Relaxed structures from a DFT study of the As vacancy at the As core of the perfect 60° dislocation in GaAs (F-43m)

They can include metastable forms and reference structures, such as a clean host or a free molecule. Learned potentials proposed many of the starting structures, and made any amorphous part.

The defect in the dipole's cell (As287Ga288, charge -2, net moment 1 μB), relaxed in r2SCAN:
575
Lattice="18.9511 -19.7375 -0.8986 22.6495 19.7375 0.508 0 0 16.0337" pbc="T T T"
As 24.823 -0.429 -0.219
As 23.021 -3.709 0.021
Ga 18.329 -2.892 0.013
Ga 25.326 -2.868 0.019
Ga 23.183 -6.172 0.146
As 16.091 -3.751 0.093
As 20.642 -16.862 0.201
Ga 23.023 -16.029 0.196
As 23.187 -13.561 0.232
As 25.605 -10.277 0.233
Ga 20.929 -9.453 0.221
As 20.877 -6.993 0.166
As 27.96 -6.928 0.212
Ga 16.27 -6.183 0.221
As 30.343 -3.438 0.187
Ga 16.12 -16.033 0.26
As 16.273 -13.577 0.319
Ga 25.552 -12.768 0.252
Ga 18.579 -12.741 0.259
As 18.624 -10.286 0.263
Ga 27.954 -9.449 0.277
Ga 30.302 -5.994 0.281
Ga 11.793 -2.606 0.304
Ga 14.069 -9.466 0.377
As 14.014 -7.046 0.376
As 11.784 -10.273 0.503
Ga 32.881 -2.737 0.491
Ga 9.549 -6.177 0.604
As 7.234 -6.954 0.709
As 9.612 -3.751 0.676
As 40.428 -0.437 0.653
As 33.515 -0.315 0.719
Ga 35.92 0.444 0.674
Ga 5.189 -2.842 0.846
As 36.46 2.872 0.83
Ga 8.226 0.291 0.905
As 5.761 -0.439 1.04
Ga 1.197 0.439 1.038
Ga 32.131 3.976 1.009
Ga 34.439 7.057 0.955
As 8.798 2.734 1.138
As 32.127 6.368 1.06
As 29.892 3.128 1.167
Ga 29.849 10.36 1.158
Ga 11.318 3.404 1.276
As 11.306 5.967 1.263
Ga 13.638 6.886 1.335
Ga 27.572 7.119 1.25
As 13.653 9.417 1.283
As 27.552 9.546 1.258
Ga 25.338 13.601 1.332
Ga 25.452 3.757 1.417
As 18.396 6.14 1.418
As 25.324 6.208 1.357
Ga 20.703 6.978 1.409
As 20.666 9.44 1.38
Ga 15.993 10.253 1.353
Ga 22.972 10.285 1.351
As 16.061 12.745 1.355
As 23.032 12.741 1.376
Ga 18.419 13.55 1.395
As 25.516 16.049 1.408
As 16.248 2.807 1.49
As 23.216 2.869 1.514
Ga 18.545 3.678 1.504
As 18.622 16.016 1.452
Ga 20.995 16.862 1.459
As 14.54 -0.572 1.681
Ga 16.734 0.383 1.72
Ga 23.623 0.425 1.744
As 21.369 -0.438 1.769
As 28.276 -0.353 1.779
As 19.527 -3.719 2.035
Ga 21.801 -2.88 1.996
Ga 30.277 0.9 2.031
As 26.61 -3.656 2.066
Ga 14.967 -2.953 2.132
Ga 28.957 -2.764 2.122
Ga 19.535 -16.024 2.213
Ga 22.039 -12.736 2.236
As 22.094 -10.27 2.228
Ga 24.424 -9.454 2.227
As 17.423 -7.012 2.225
As 24.392 -6.978 2.166
Ga 19.702 -6.172 2.163
Ga 26.72 -6.137 2.192
As 17.198 -16.882 2.25
As 19.708 -13.565 2.256
Ga 15.177 -12.722 2.338
As 29.119 -10.332 2.301
Ga 17.484 -9.457 2.271
As 31.477 -6.897 2.315
As 12.739 -3.788 2.306
As 15.198 -10.287 2.366
Ga 12.871 -6.203 2.378
Ga 10.638 -9.474 2.519
Ga 33.854 -6.127 2.454
As 34.019 -3.642 2.501
As 10.619 -7.07 2.572
Ga 36.453 -2.864 2.562
Ga 6.097 -6.173 2.735
Ga 8.509 -3.035 2.742
As 36.978 -0.432 2.669
Ga 39.355 0.42 2.665
As 6.201 -3.746 2.824
Ga 32.569 0.726 2.763
Ga 35.455 3.793 2.855
As 35.535 6.219 2.936
As 9.106 -0.674 3.02
As 2.288 -0.414 3.026
Ga 4.681 0.43 3.036
As 33.165 3.087 2.979
As 5.202 2.864 3.098
Ga 7.646 3.618 3.128
Ga 30.994 7.14 3.085
As 30.97 9.545 3.138
Ga 28.762 3.926 3.185
As 7.754 6.11 3.164
As 28.715 6.337 3.237
Ga 10.137 6.871 3.244
As 12.674 2.699 3.337
As 24.12 9.467 3.346
Ga 12.487 10.306 3.265
Ga 26.402 10.33 3.276
As 26.444 12.764 3.317
As 26.6 2.922 3.427
Ga 14.988 3.624 3.45
As 14.877 6.111 3.37
As 21.882 6.164 3.418
Ga 17.201 6.959 3.41
Ga 24.162 7.017 3.364
As 17.178 9.437 3.368
Ga 19.506 10.262 3.384
As 19.573 12.727 3.397
Ga 21.903 13.567 3.389
Ga 24.441 16.894 3.425
Ga 13.207 0.24 3.517
As 19.767 2.855 3.535
Ga 22.039 3.707 3.503
As 22.103 16.024 3.451
Ga 20.181 0.411 3.745
Ga 27.049 0.501 3.732
As 17.932 -0.451 3.77
As 24.826 -0.427 3.791
As 23.023 -3.707 4.028
Ga 18.358 -2.886 4.028
Ga 25.329 -2.867 4.028
As 16.131 -3.772 4.13
As 20.645 -16.86 4.208
Ga 23.025 -16.029 4.205
As 23.188 -13.56 4.24
As 25.607 -10.276 4.242
Ga 20.929 -9.453 4.229
As 20.879 -6.993 4.174
As 27.961 -6.926 4.221
Ga 16.279 -6.205 4.24
Ga 23.185 -6.17 4.155
As 30.343 -3.438 4.195
Ga 16.118 -16.032 4.267
As 16.273 -13.577 4.326
Ga 25.553 -12.767 4.262
Ga 18.578 -12.74 4.267
As 18.624 -10.285 4.27
Ga 27.955 -9.447 4.286
Ga 30.303 -5.993 4.289
Ga 14.064 -9.455 4.378
As 14.009 -7.03 4.371
Ga 11.675 -3.028 4.371
As 11.163 -0.654 4.374
As 11.779 -10.263 4.502
Ga 32.88 -2.737 4.499
Ga 9.481 -6.339 4.612
As 7.169 -7.03 4.72
As 9.483 -3.959 4.716
As 40.435 -0.435 4.657
As 33.512 -0.315 4.726
Ga 35.916 0.445 4.682
As 36.458 2.872 4.838
Ga 5.196 -2.847 4.855
As 5.741 -0.433 5.048
Ga 8.176 0.347 5.019
Ga 1.21 0.439 5.035
Ga 32.13 3.978 5.016
Ga 34.438 7.064 4.959
As 8.831 2.76 5.14
As 32.126 6.371 5.065
As 29.892 3.128 5.174
Ga 29.817 10.301 5.167
Ga 11.368 3.445 5.299
As 11.317 5.996 5.276
Ga 27.559 7.095 5.259
As 13.658 9.438 5.294
As 27.523 9.514 5.267
Ga 25.342 13.601 5.338
Ga 25.447 3.748 5.426
As 18.406 6.15 5.428
As 25.312 6.196 5.365
Ga 13.651 6.916 5.351
Ga 20.71 6.984 5.419
As 20.672 9.446 5.388
Ga 16.001 10.268 5.363
Ga 22.977 10.287 5.359
As 23.036 12.744 5.383
As 16.065 12.756 5.364
Ga 18.424 13.557 5.403
As 25.521 16.05 5.411
As 16.259 2.832 5.498
As 23.212 2.864 5.524
Ga 18.558 3.684 5.517
As 18.625 16.021 5.46
Ga 20.999 16.866 5.465
As 14.468 -0.539 5.627
Ga 16.695 0.387 5.717
As 21.38 -0.441 5.786
As 28.274 -0.352 5.789
Ga 23.63 0.424 5.758
Ga 21.81 -2.883 6.009
Ga 30.276 0.901 6.043
As 19.537 -3.721 6.051
As 26.612 -3.657 6.076
Ga 14.943 -2.936 6.097
Ga 28.958 -2.764 6.132
Ga 19.533 -16.023 6.218
Ga 22.038 -12.734 6.243
As 22.094 -10.269 6.235
Ga 24.425 -9.452 6.236
As 17.43 -7.022 6.241
As 24.393 -6.977 6.175
Ga 19.706 -6.175 6.173
Ga 26.722 -6.139 6.202
As 17.196 -16.881 6.257
As 19.708 -13.565 6.262
Ga 15.175 -12.722 6.342
As 29.12 -10.325 6.313
Ga 17.485 -9.465 6.282
As 31.478 -6.892 6.325
As 15.195 -10.286 6.367
Ga 12.875 -6.256 6.405
As 12.752 -3.846 6.382
Ga 10.638 -9.503 6.536
Ga 33.855 -6.123 6.464
As 34.019 -3.639 6.51
As 10.614 -7.106 6.59
Ga 36.453 -2.862 6.57
As 36.976 -0.43 6.675
Ga 39.352 0.421 6.666
Ga 6.08 -6.193 6.75
As 6.17 -3.763 6.843
Ga 8.476 -3.079 6.769
Ga 32.569 0.726 6.773
Ga 35.454 3.795 6.862
As 35.532 6.222 6.942
As 2.284 -0.412 7.033
As 33.165 3.088 6.986
As 9.066 -0.712 7.066
Ga 4.671 0.433 7.053
As 5.208 2.865 7.104
Ga 7.66 3.618 7.144
Ga 30.991 7.127 7.096
As 30.964 9.529 7.149
Ga 28.759 3.919 7.195
As 7.759 6.111 7.173
As 28.71 6.328 7.247
Ga 10.14 6.882 7.259
Ga 12.489 10.314 7.279
Ga 26.393 10.319 7.287
As 26.429 12.754 7.33
As 12.672 2.7 7.353
As 26.596 2.918 7.437
As 14.878 6.116 7.381
As 21.88 6.161 7.429
Ga 17.203 6.962 7.419
Ga 24.159 7.011 7.375
As 17.18 9.44 7.377
As 24.113 9.461 7.357
Ga 19.508 10.263 7.392
As 19.574 12.729 7.405
Ga 21.904 13.567 7.397
Ga 24.443 16.894 7.43
Ga 13.157 0.234 7.505
As 19.766 2.855 7.549
Ga 14.99 3.629 7.461
Ga 22.038 3.703 7.514
As 22.105 16.025 7.457
Ga 20.168 0.409 7.746
Ga 27.047 0.498 7.745
As 17.913 -0.449 7.764
As 24.823 -0.43 7.806
As 23.027 -3.709 8.041
Ga 18.345 -2.884 8.029
Ga 25.331 -2.869 8.039
As 16.11 -3.759 8.114
As 20.642 -16.86 8.212
Ga 23.022 -16.024 8.209
As 23.187 -13.558 8.245
Ga 20.929 -9.456 8.239
As 20.881 -6.995 8.184
As 27.962 -6.929 8.233
Ga 16.272 -6.198 8.24
Ga 23.187 -6.173 8.165
As 30.344 -3.439 8.205
Ga 16.118 -16.031 8.275
As 16.271 -13.576 8.334
Ga 25.553 -12.766 8.27
Ga 18.578 -12.745 8.276
As 18.625 -10.291 8.28
As 25.607 -10.276 8.25
Ga 27.957 -9.452 8.302
Ga 30.303 -5.994 8.302
Ga 14.069 -9.478 8.391
As 14.015 -7.059 8.391
Ga 11.647 -3.02 8.411
As 11.128 -0.649 8.418
As 11.781 -10.278 8.519
Ga 32.881 -2.736 8.51
Ga 9.476 -6.356 8.626
As 7.162 -7.04 8.733
As 9.468 -3.976 8.74
As 40.424 -0.436 8.66
As 33.515 -0.314 8.736
Ga 35.92 0.446 8.691
As 36.457 2.875 8.846
Ga 5.175 -2.852 8.877
Ga 1.189 0.442 9.036
Ga 32.13 3.973 9.025
Ga 34.438 7.053 8.972
As 5.713 -0.438 9.065
Ga 8.15 0.322 9.071
As 32.126 6.364 9.076
As 8.821 2.741 9.155
As 29.892 3.123 9.183
Ga 29.812 10.292 9.177
Ga 11.356 3.434 9.32
As 11.314 5.988 9.288
Ga 27.555 7.088 9.268
As 13.656 9.435 9.305
As 27.518 9.507 9.277
Ga 25.443 3.743 9.437
As 18.4 6.146 9.438
As 25.309 6.19 9.376
Ga 13.647 6.911 9.364
Ga 20.705 6.979 9.429
As 20.666 9.441 9.398
Ga 15.999 10.264 9.374
Ga 22.97 10.283 9.37
As 23.027 12.739 9.393
As 16.064 12.754 9.374
Ga 18.423 13.555 9.412
Ga 25.332 13.595 9.351
As 25.505 16.045 9.423
As 16.247 2.825 9.511
As 23.205 2.86 9.536
Ga 18.546 3.679 9.528
As 18.623 16.019 9.467
Ga 20.997 16.864 9.471
As 14.461 -0.546 9.621
Ga 16.685 0.377 9.722
As 21.355 -0.442 9.797
As 28.277 -0.355 9.798
Ga 23.612 0.42 9.768
Ga 21.802 -2.883 10.014
As 19.53 -3.721 10.052
As 26.612 -3.658 10.086
Ga 14.94 -2.937 10.099
Ga 28.958 -2.766 10.141
Ga 30.278 0.897 10.052
Ga 19.535 -16.027 10.228
As 22.094 -10.272 10.245
Ga 24.424 -9.455 10.245
As 17.426 -7.022 10.241
As 24.393 -6.979 10.184
Ga 19.703 -6.175 10.18
Ga 26.721 -6.139 10.211
As 17.197 -16.882 10.265
As 19.708 -13.568 10.272
Ga 22.039 -12.738 10.253
As 29.12 -10.343 10.327
Ga 17.484 -9.465 10.287
As 31.477 -6.9 10.336
Ga 15.176 -12.726 10.355
As 15.196 -10.291 10.384
Ga 12.874 -6.267 10.412
As 12.755 -3.86 10.387
Ga 10.637 -9.505 10.549
Ga 33.853 -6.129 10.475
As 34.02 -3.643 10.519
As 10.612 -7.109 10.606
Ga 36.454 -2.864 10.58
As 36.98 -0.432 10.684
Ga 39.357 0.42 10.68
Ga 6.074 -6.196 10.762
Ga 8.466 -3.084 10.794
Ga 32.571 0.726 10.783
As 6.159 -3.769 10.857
Ga 35.455 3.793 10.874
As 2.247 -0.414 11.034
Ga 4.613 0.444 11.045
As 33.165 3.087 10.998
As 35.533 6.219 10.956
As 8.995 -0.715 11.127
As 5.194 2.865 11.106
Ga 30.991 7.126 11.106
Ga 7.645 3.616 11.152
Ga 28.76 3.917 11.203
As 7.753 6.108 11.178
As 30.963 9.527 11.158
As 28.71 6.326 11.256
Ga 10.141 6.852 11.284
Ga 12.486 10.302 11.293
Ga 26.389 10.315 11.297
As 26.423 12.749 11.34
As 12.654 2.677 11.375
As 26.598 2.916 11.445
As 14.867 6.102 11.394
As 21.873 6.154 11.44
Ga 17.192 6.951 11.429
Ga 24.153 7.006 11.385
As 17.174 9.431 11.388
As 24.108 9.456 11.367
Ga 19.501 10.256 11.403
As 19.569 12.723 11.415
Ga 21.898 13.563 11.408
Ga 24.43 16.89 11.442
Ga 13.162 0.212 11.515
Ga 14.966 3.613 11.474
Ga 22.026 3.696 11.526
As 22.094 16.021 11.467
As 19.749 2.849 11.562
Ga 27.047 0.496 11.749
As 17.87 -0.457 11.791
As 24.823 -0.431 11.808
Ga 20.134 0.402 11.763
As 23.021 -3.71 12.047
Ga 18.344 -2.886 12.032
Ga 25.326 -2.87 12.046
As 16.118 -3.772 12.104
As 20.642 -16.863 12.225
Ga 23.023 -16.032 12.223
Ga 20.928 -9.455 12.246
As 20.878 -6.995 12.191
As 27.961 -6.928 12.239
Ga 16.273 -6.205 12.245
Ga 23.184 -6.173 12.172
As 30.344 -3.439 12.213
Ga 16.12 -16.034 12.284
As 16.273 -13.579 12.344
As 23.187 -13.563 12.256
Ga 25.552 -12.77 12.278
Ga 18.579 -12.743 12.285
As 18.624 -10.288 12.288
As 25.606 -10.279 12.259
Ga 27.955 -9.45 12.306
Ga 30.302 -5.995 12.308
Ga 14.066 -9.47 12.405
As 14.011 -7.05 12.407
Ga 11.64 -3.033 12.403
As 11.117 -0.665 12.373
As 11.78 -10.271 12.535
Ga 32.882 -2.737 12.517
Ga 9.475 -6.336 12.638
As 7.165 -7.036 12.741
As 40.429 -0.438 12.677
As 33.516 -0.316 12.745
Ga 35.921 0.444 12.7
As 9.457 -3.962 12.769
Ga 5.161 -2.854 12.889
As 36.46 2.871 12.856
As 5.626 -0.434 13.047
Ga 32.13 3.976 13.036
Ga 34.438 7.058 12.984
Ga 1.2 0.439 13.061
As 8.763 2.696 13.149
As 32.126 6.369 13.088
Ga 8.023 0.261 13.155
As 29.892 3.127 13.194
Ga 29.814 10.297 13.185
As 11.302 5.916 13.309
Ga 27.557 7.091 13.276
As 13.648 9.407 13.317
As 27.521 9.51 13.285
Ga 11.297 3.304 13.367
Ga 25.445 3.744 13.443
As 18.386 6.128 13.447
As 25.311 6.192 13.384
Ga 13.622 6.869 13.382
Ga 20.694 6.969 13.441
As 20.661 9.432 13.407
Ga 15.988 10.248 13.385
Ga 22.967 10.278 13.38
As 16.059 12.742 13.383
As 23.025 12.734 13.404
Ga 18.417 13.548 13.422
Ga 25.33 13.593 13.363
As 25.496 16.041 13.434
As 16.216 2.794 13.523
As 23.209 2.86 13.541
Ga 18.522 3.661 13.544
As 18.621 16.014 13.478
Ga 20.995 16.862 13.484
As 14.359 -0.567 13.715
As 21.366 -0.444 13.792
As 28.276 -0.353 13.805
Ga 16.605 0.348 13.757
Ga 23.619 0.42 13.769
Ga 21.797 -2.885 14.022
As 19.523 -3.72 14.062
As 26.61 -3.657 14.093
Ga 14.937 -2.947 14.068
Ga 28.956 -2.765 14.148
Ga 30.277 0.899 14.058
Ga 19.535 -16.026 14.239
As 24.391 -6.979 14.192
Ga 19.701 -6.173 14.186
Ga 26.719 -6.138 14.218
As 17.198 -16.882 14.275
As 19.708 -13.567 14.281
Ga 22.039 -12.737 14.261
As 22.093 -10.271 14.253
As 29.118 -10.337 14.328
Ga 17.484 -9.46 14.298
Ga 24.424 -9.455 14.252
As 17.424 -7.016 14.253
As 31.476 -6.899 14.342
Ga 15.178 -12.725 14.363
As 15.198 -10.29 14.392
Ga 12.865 -6.246 14.429
As 12.748 -3.838 14.396
Ga 33.852 -6.129 14.481
As 34.019 -3.644 14.527
Ga 10.635 -9.488 14.564
As 10.611 -7.088 14.619
Ga 36.453 -2.865 14.588
As 36.979 -0.433 14.694
Ga 39.356 0.419 14.69
Ga 6.095 -6.162 14.768
Ga 8.476 -2.897 14.78
Ga 32.57 0.725 14.79
As 6.202 -3.737 14.856
Ga 35.456 3.792 14.881
As 9.282 -0.621 14.992
As 33.166 3.086 15.005
As 35.535 6.218 14.963
As 2.266 -0.416 15.063
Ga 4.65 0.429 15.092
As 5.199 2.86 15.123
Ga 30.992 7.135 15.117
Ga 7.652 3.615 15.153
Ga 28.76 3.924 15.212
As 7.752 6.108 15.188
As 30.966 9.539 15.168
As 28.713 6.334 15.264
Ga 10.137 6.864 15.267
Ga 12.485 10.304 15.294
Ga 26.4 10.33 15.306
As 26.444 12.764 15.348
As 12.53 2.362 15.428
As 14.821 5.995 15.4
As 21.881 6.159 15.446
Ga 17.153 6.896 15.436
Ga 24.16 7.014 15.392
As 17.154 9.393 15.394
As 24.119 9.464 15.375
Ga 19.486 10.237 15.41
As 19.561 12.709 15.423
Ga 21.892 13.556 15.417
As 26.599 2.92 15.453
Ga 14.862 3.448 15.49
Ga 22.036 3.702 15.529
As 22.094 16.017 15.479
Ga 24.431 16.889 15.457
As 19.763 2.849 15.562
As 17.906 -0.458 15.775
Ga 12.931 -0.328 15.762
Ga 20.16 0.403 15.755
Ga 27.047 0.5 15.757
